DFT results

a single Ir adatom on Cu(111) under 3% of biaxial tension / r2SCAN+rVV10 (remark: not checked against measurements; functionals disagree on its spin) / E$_{a}$ for hopping along the fast-diffusion direction: 0.023 eV
hafnium adatom on molybdenum (110) / RPBE (remark: the same calculation in r2SCAN+rVV10 missed its lab check on barriers) / E$_{a}$ for hopping along the fast-diffusion direction: 0.334 eV
a single W adatom on one layer of pseudomorphic W on Ta(110) / RPBE (remark: not checked against measurements; the added element's arrangement is assumed) / E$_{a}$ for hopping along the fast-diffusion direction: 1.125 eV
single Co adatom on Pd(1 ML, pseudomorphic)/Ru(0001) / r2SCAN+rVV10 (remark: not checked against measurements; the added element's arrangement is assumed) / E$_{a}$ for hopping along the fast-diffusion direction: 0.065 eV
one adsorbed Ru atom on a (110)-oriented W substrate compressed by 1.5% along both in-plane directions / PBEsol (remark: not checked against measurements) / E$_{a}$ for hopping along the fast-diffusion direction: 0.890 eV
single Cu adatom on θ-TaN(0001), with a full layer of NH in the places of the next N / r2SCAN+rVV10 (remark: this method missed its lab check on barriers; the program warned about an electronic state; the slab's magnetism may be an artefact; an idealized termination) / E$_{a}$ for hopping along the fast-diffusion direction: 0.464 eV
a single Ru adatom on TiN(111), with a full layer of F in the places of the next N / r2SCAN+rVV10 (remark: this method missed its lab check on barriers; an idealized termination) / E$_{a}$ for hopping along the fast-diffusion direction: 1.102 eV
a single Co adatom on Si(100)-(2×1), with one Cl on each dimer atom / r2SCAN+rVV10 (remark: this method missed its lab check on barriers; the search for paths was incomplete; it lies within the top layers, so is no ordinary adatom; may depend on the cell and k-mesh; functionals disagree on its spin) / E$_{a}$ for hopping along the fast-diffusion direction: 1.135 eV